{"formula": "TiBr2I", "sg": "No. 38", "case": "neutral v_Br center (site 2 of 3), 32-atom host supercell", "xc": "r²SCAN+D3(BJ)", "mean outward shift of the defect site's first shell of neighbours [Å]": 0.496, "largest shift of a host atom [Å]": 0.537}
{"formula": "Ti3Mo13", "sg": "No. 38", "case": "neutral Mo_Ti center (next to 11 Mo and 3 Ti), 32-atom host supercell", "xc": "DFT-r2SCAN", "remark": "doubtful: the result may have an error that comes from the set-up or the analysis", "mean outward shift of the defect site's first shell of neighbours [Å]": -0.005}